DFT results

Ti2Si3C5 (P3m1) | PBEsol (remark: without LO-TO splitting) | highest zone-center phonon frequency: 849 cm-1
ordered LiBeP$_{0.5}$Sb$_{0.5}$ (P4mm, #99) | r2SCAN | density: 3.292 g/cm³ | mean distance to the nearest neighbour: 2.449 Å | lattice constant a: 3.826 Å | lattice constant c: 6.363 Å | mean distance from the Sb site to its 4 nearest neighbours: 2.486 Å
GeSbTe$_3$ (P2$_1$/m, #11) | LDA | formation energy: -0.07 eV/atom
TaTiGe2 (P2/m) | r2SCAN | density of states within about 0.2 eV of the Fermi level: 0.465 states/eV per atom | mean Fermi velocity: 5.052 10⁵ m/s | Drude plasma energy (mean over directions): 5.219 eV | resistivity times mean free path, ρλ (mean over directions): 11.84 10⁻¹⁶ Ω m²
ordered Hf$_{0.5}$Ti$_{0.5}$Rh$_3$ (P4/mmm, #123) | PET-OMat-S (machine-learned potential) | lowest optical phonon at the zone centre (negative if imaginary): 113.3 cm⁻¹
ordered Cd$_{0.2}$Zn$_{0.8}$Se$_{0.6}$Te$_{0.4}$ (Imm2, #44) | PBEsol | transverse speed of sound in a polycrystal: 2.030 km/s | elastic Debye temperature: 229.5 K
ordered W$_{0.5}$Mo$_{0.5}$Si$_{1.75}$Ge$_{0.25}$ (I4mm, #107), under 4.5 GPa | PET-MAD-S 1.6 (machine-learned potential) (remark: without LO-TO splitting) | highest zone-center phonon frequency: 443 cm-1
KAu$_2$SbSe$_4$ (I$\bar{4}$2m, #121), in the KAg$_2$SbSe$_4$ lattice | HSE06 | lowest optical phonon at the zone centre (negative if imaginary): -54.88 cm⁻¹
InGa6P7 (Imm2), +0.8% biaxial strain in the (001) plane | PBEsol | energy relative to the unstrained cell: 1.072 meV/atom | mean in-plane stress, positive in tension: 1.023 GPa
Zr$_3$N$_4$ (R$\bar{3}$m, #166), ε$_{biax}$ = +0.8% in the (0001) plane | PBEsol | lowest optical phonon at the zone centre (negative if imaginary): 85.31 cm⁻¹ | mean lattice thermal conductivity at 300 K: 6.426 W/(m K) | lattice thermal conductivity across the c axis at 300 K: 6.781 W/(m K) | lattice thermal conductivity along the c axis at 300 K: 5.714 W/(m K) | mean lattice thermal conductivity at 300 K with a single isotope of each element: 6.475 W/(m K)
ordered Cd$_{0.8}$Hg$_{0.2}$S$_{0.2}$Se$_{0.8}$ (R3m, #160), ε$_{biax}$ = +0.8% in the (0001) plane | LDA | energy relative to the unstrained cell: 0.986 meV/atom | mean in-plane stress, positive in tension: 0.742 GPa
HfGe (Cmcm) | r2SCAN | lattice constant a: 3.753 Å | lattice constant b: 10.02 Å | lattice constant c: 3.854 Å | density: 11.51 g/cm³ | mean distance to the nearest neighbour: 2.659 Å